DFT results

With AM05+SOC, we obtain for LaCuTe [P-6m2] a N(E) within ~0.2 eV of EF of 0.227 states/eV per atom. With rSCAN, we obtain for NiAl7 [Fm-3m] a volume of 14.8 A^3/atom. Calculations on vanadium(IV) telluride [P-3m1] with rVV10 yield a unit-cell parameter a of 3.751 angstrom, a unit-cell parameter c of 6.541 angstrom, a density of 6.376 g/cm³ and an average nearest-neighbor distance ⟨dNN⟩ of 2.742 angstrom. As measured, it has a = 3.689, c = 6.405 Å (CdI2 type). Calculations on Na3BiS4 [I-43m] with r2SCAN+D4 yield an E_f of -0.83 eV/atom. Calculations on Ba4H4At3Cl [I4mm] with r2SCAN+SOC yield an E_f of -1.37 eV/atom. With r2SCAN meta-GGA, we obtain for MgPb2SnS4 [P2/m] (-1.2% uniaxial strain along [100]) (remark: without LO-TO splitting) a highest Γ-point phonon frequency of 249 cm^-1. With rev-vdW-DF2, we obtain for 2H-tungsten disulphide [P63/mmc] (+2% uniaxial strain along [1-100], other dimensions held) a strain energy Es of 4.779 meV/atom and a tension-positive uniaxial stress of 4.539 GPa. With HSE06+D3(BJ), we obtain for NbSnS2Se2 [P-3m1] a volume of 20.9 A^3/atom. With DFT (PBEsol), we obtain for Rb2Li2SSe [P4mm] (remark: without LO-TO splitting) a highest Γ-point phonon frequency of 376 cm^-1. With HSE06+D3(BJ), we obtain for ordered Sn0.5Ge0.5Se2 [C2/m] a volume of 23.0 A^3/atom. With DFT (PBEsol), we obtain for RbLiZrF6 [P312] (on the lattice of CsLiZrF6) (remark: without LO-TO splitting) a highest Γ-point phonon frequency of 559 cm^-1. Calculations on hexagonal Ni3In (+1.5% biaxial strain in the (11-20) plane) with AM05 yield a N(E) within ~0.2 eV of EF of 1.206 states/eV per atom, a spin polarisation in the vicinity of the Fermi level of -35.89 % and a largest on-site spin moment of 0.174 μB.